Calculated properties

* orthorhombic Zr2Hf4C3N3 (#25): DFT-r2SCAN a-axis length 3.258 Å, unit-cell edge length b 4.603 Å, lattice parameter c 9.775 Å
* monoclinic FeOBr (#13): rVV10 a-axis length 3.519 Å, unit-cell edge length b 8.294 Å, lattice parameter c 5.050 Å
* tetragonal AlAg4Mg3 (#139), magnesium-site gold (AuMg) (14-fold site), 16.7% Au: DFT-r2SCAN a-axis length 4.573 Å, lattice parameter c 13.23 Å, average distance from the impurity site to the 14 nearest atoms 3.038 Å, volumetric strain based on volume per atom -0.841 %
* monoclinic Ga3In2As3Sb2 (#8): DFT-r2SCAN a-axis length 14.16 Å, unit-cell edge length b 4.254 Å, lattice parameter c 10.44 Å
* trigonal Ta2CSeTe (#156), carbon-site silicon (SiC), 1 in 7: r2SCAN+D3(BJ) a-axis length 3.411 Å, lattice parameter c 9.332 Å, average distance from the impurity site to the 6 nearest atoms 2.475 Å, volumetric strain based on volume per atom 2.836 %
* triclinic Ga3In4As3Sb4 (#1), indium-site cadmium (CdIn) (site 1 of 4), 1 in 8: DFT-r2SCAN a-axis length 4.313 Å, unit-cell edge length b 9.850 Å, lattice parameter c 10.72 Å, average distance from the impurity site to the 4 nearest atoms 2.719 Å, volumetric strain based on volume per atom -0.459 %
* D022 Al3Ta, tantalum-site zirconium (ZrTa), 20% Zr: DFT-r2SCAN a-axis length 3.854 Å, lattice parameter c 8.602 Å, average distance from the impurity site to the 12 nearest atoms 2.855 Å, volumetric strain based on volume per atom 2.098 %
* monoclinic CdCu2GeSTe3 (#8), tellurium-site phosphorus (PTe) (site 1 of 2), 1 in 12: DFT-r2SCAN a-axis length 8.365 Å, unit-cell edge length b 8.440 Å, lattice parameter c 7.115 Å, average distance from the impurity site to the 4 nearest atoms 2.349 Å, volumetric strain based on volume per atom -2.352 %
* rhombohedral Ga7P3As4 (#160): DFT-r2SCAN a-axis length 3.941 Å, lattice parameter c 67.59 Å
* CoIn2 (I4/mcm): DFT-PBEsol a-axis length 6.222 Å, lattice parameter c 5.663 Å, D_calc 8.744 g/cm^3, mean nearest-neighbour (NN) spacing 2.648 Å, mean interatomic distance between cobalt and its 10 nearest neighbouring atoms 2.685 Å [experimental value: CoIn2 (CuMg2 type, Fddd): density 8.68 g/cm³]
* InHS (P-1), Cl substituting for S, 1 in 8: r2SCAN+D3(BJ) a-axis length 3.859 Å, unit-cell edge length b 3.871 Å, lattice parameter c 10.48 Å, average distance from the impurity site to the 3 nearest atoms 2.743 Å, volumetric strain based on volume per atom 1.345 %
* hexagonal TiZr2C (#187), carbon-site phosphorus (PC), 1 in 8: DFT-r2SCAN a-axis length 3.220 Å, lattice parameter c 15.70 Å, average distance from the impurity site to the 6 nearest atoms 2.401 Å, volumetric strain based on volume per atom 2.303 %